Computed values

W (space group Im-3m), interstitial Cl at the ⟨100⟩ edge dislocation, Burgers vector ⟨100⟩, line along ⟨011⟩, glide plane (011), one defect per 8.9 Å of line; r²SCAN on PBEsol geometries (remark: this method missed its lab check); defect–dislocation interaction energy, with attraction counted as positive: 8.04 eV
GaAs (space group F4̄3m, #216), Mn_Ga at the Ga core of the vacancy-type Frank partial dislocation, b = 1/3⟨111⟩, ξ = ⟨110⟩, SF plane (111), best core geometry from the search, supercell length 16.0 Å per defect along the line; HSE06 on r²SCAN geometries (remark: the same calculation in r2SCAN missed its lab check in Si; includes the potential of a charged line, which depends on the cell); defect–dislocation interaction energy at defect charge q = -1, with attraction counted as positive: 0.61 eV; defect–dislocation interaction energy at defect charge q = +1, with attraction counted as positive: 1.14 eV